{"compound": "Sr2MgB2O6", "space_group": "C2/m", "system": "(100) surface, 4.0 Å film", "method": "GGA-PBE", "average nearest-neighbour interatomic distance [Å]": 1.660, "film thickness t from the outermost nuclear positions [Å]": 3.844, "shortest interatomic distance [Å]": 1.372}
{"compound": "PtS2", "space_group": "P-3m1", "system": "sheet, 1 layer", "method": "HSE", "calculated Eg (direct) [eV]": 2.837}
{"compound": "Hf2CN", "space_group": "P4/mmm", "system": "neutral Hf vacancy (next to 4 C and 2 N), 32-atom cell", "method": "r²SCAN", "density of states N(E) averaged over approximately EF ± 0.4 eV [states/eV per atom]": 0.186}
{"compound": "1T-SnSe2", "space_group": "P-3m1", "system": "2D sheet, number of layers: 2", "method": "r2SCAN+rVV10", "ionisation energy [eV]": 6.27}
{"compound": "InAl2SbAs2", "space_group": "Imm2", "system": "(100) surface, film thickness 4.2 Å", "method": "GGA-PBEsol", "electron affinity [eV]": 3.77}
{"compound": "In5PAs4", "space_group": "I-4m2", "system": "(100) surface, film thickness 6.4 Å", "method": "LDA", "remark": "doubtful: it includes the strain energy of another functional's geometry", "specific surface energy [J/m2]": 0.70}
{"compound": "W2SSe3", "space_group": "P3m1", "system": "Br_S center, substitution level 1/4", "method": "PBE+D3(BJ)", "a [Å]": 3.251, "c lattice constant [Å]": 12.71, "mean dopant-site bond length (CN = 3) [Å]": 2.630, "change in average atomic volume [%]": 0.906}
{"compound": "CuPt-ordered In2AsSb", "system": "(11-20) surface, film thickness 8.9 Å", "method": "PBE+D3(BJ)", "electron affinity [eV]": 3.76}
{"compound": "Sn4P3", "space_group": "R-3m", "system": "(10-11) surface, film thickness 3.5 Å", "method": "GGA-PBE", "workfunction [eV]": 4.07}
{"compound": "RhCo2Ni", "space_group": "Pmm2", "method": "GGA-PBE", "a [Å]": 2.597, "lattice constant b [Å]": 4.122, "c lattice constant [Å]": 4.447, "density [g/cm^3]": 9.747, "average nearest-neighbour interatomic distance [Å]": 2.530, "average nearest-neighbor distance around Co (CN = 12) [Å]": 2.561}
{"compound": "zinc-blende GaAs", "space_group": "F-43m", "system": "(110) surface, 12.2 Å film", "method": "GGA-PBE", "specific surface energy [J/m2]": 0.57, "measured": "surface energy = 0.76 J/m² (single crystal, (110) face, double cantilever beam)"}
{"compound": "GaB2N2As", "space_group": "Cm", "system": "neutral B vacancy (2-fold site), 36-atom cell, from the pure elements", "method": "PET-OMat-S (machine-learned potential)", "defect formation energy [eV]": 0.49}
{"compound": "Sc2AgTiN4", "space_group": "P-6m2", "system": "V_Ti[0] center, 32-atom host supercell", "method": "GGA-PBEsol", "average outward breathing displacement of the defect's nearest neighbours [Å]": 0.346, "maximum host-atom displacement [Å]": 0.515}
{"compound": "bcc Au", "system": "Mg_Au center, substitution level 1/32", "method": "GGA-PBEsol", "density of states N(E) averaged over approximately EF ± 0.4 eV [states/eV per atom]": 0.281}
{"compound": "NbWGe2Si2", "space_group": "Amm2", "system": "(010) surface, 9.4 Å film", "method": "GGA-PBEsol", "remark": "doubtful: it includes the strain energy of another functional's geometry", "specific surface energy [J/m2]": 2.14}
{"compound": "TaNb2N3", "space_group": "P-6m2", "system": "neutral C interstitial, 24-atom cell, from the pure elements", "method": "GGA-PBEsol", "defect formation energy [eV]": 5.82}
{"compound": "Mg3Zn2O5", "space_group": "Immm", "method": "PBE+D3(BJ)", "calculated Eg (direct) [eV]": 2.774}
{"compound": "TaNb2AsP2", "space_group": "Cm", "method": "MACE-MPA-0 (machine-learned potential)", "VRH shear modulus G [GPa]": 113.1, "Hill-averaged Young's modulus [GPa]": 286.9, "highest phonon frequency at q = 0 for the cell used in the calculation [cm⁻¹]": 323.4, "enthalpy of mixing ΔH_mix from the Cm end members Nb3AsP2 and Ta3AsP2 [meV/atom]": 0.027, "VRH Poisson's ratio": 0.269, "polycrystalline longitudinal elastic wave velocity vl [km/s]": 6.439}
{"compound": "Sc2GaAlO6", "space_group": "R3", "method": "WC", "remark": "doubtful", "hole effective mass (harmonic mean over directions) [m₀]": 1.294}
{"compound": "Pt", "space_group": "Fm-3m", "system": "Ni substituting for Pt, 3.7% Ni", "method": "r²SCAN", "a [Å]": 3.931, "mean dopant-site bond length (CN = 12) [Å]": 2.742, "change in average atomic volume [%]": -0.999}
{"compound": "zinc-blende GaN", "space_group": "F-43m", "system": "Pb_Ga center, substitution level 1/16", "method": "RPBE+D3", "remark": "doubtful: the moment doesn't fit the electron count, so bands are partly filled on this k-mesh", "total spin moment per cell [μ_B]": 0.594, "largest on-site spin moment [μ_B]": 0.075}
{"compound": "Mg6As2BiSb", "space_group": "C2", "system": "neutral Sb-on-As antisite (site 1 of 2), 30-atom cell, from the pure elements", "method": "GGA-PBE", "defect formation energy [eV]": 0.66}
{"compound": "AgAuTe", "space_group": "Cmcm", "system": "(100) surface, film thickness 4.4 Å", "method": "PBEsol+D3(BJ)", "ionisation energy [eV]": 5.25}
{"compound": "InGaSeTe", "space_group": "P3m1", "system": "sheet, 1 layer", "method": "LDA", "energy of cleavage [J/m2]": 0.17}
{"compound": "Li2BaTa2O7", "space_group": "I4/mmm", "system": "V_Li[0] center, 24-atom host supercell", "method": "rSCAN", "total spin moment per cell [μ_B]": 1, "largest on-site spin moment [μ_B]": 0.144}
{"compound": "CeZrO2S2", "space_group": "R3m", "method": "SevenNet-l3i5+D3(BJ) (machine-learned potential)", "incompressibility [GPa]": 47}
{"compound": "Ga3Al2P5", "space_group": "R3m", "system": "(11-20) surface, film thickness 5.8 Å", "method": "GGA-PBEsol", "average nearest-neighbour interatomic distance [Å]": 2.338, "film thickness t from the outermost nuclear positions [Å]": 4.272, "shortest interatomic distance [Å]": 2.317}
{"compound": "LaTi3Si4", "space_group": "Pm", "system": "Sb_Si center (site 3 of 4), 25% Sb substitution", "method": "r²SCAN", "density of states N(E) averaged over approximately EF ± 0.4 eV [states/eV per atom]": 0.587}
{"compound": "ZrTi2O", "space_group": "Cmmm", "system": "V_Zr[0] center (4-fold site), 32-atom cell, μi = μi(pure element)", "method": "SevenNet-l3i5 (machine-learned potential)", "defect formation energy [eV]": 1.41}
{"compound": "In4GaTe5", "space_group": "C2/m", "method": "r²SCAN", "density of states N(E) averaged over approximately EF ± 0.2 eV [states/eV per atom]": 0.423}
{"compound": "BP", "space_group": "P63/mmc", "system": "2D sheet, number of layers: 2", "method": "LDA", "electron affinity [eV]": 5.09}
{"compound": "Cu3In2AlO6", "space_group": "C2/m", "system": "(010) surface, film thickness 4.8 Å", "method": "GGA-PBE", "average nearest-neighbour interatomic distance [Å]": 1.892, "film thickness t from the outermost nuclear positions [Å]": 3.062, "shortest interatomic distance [Å]": 1.828}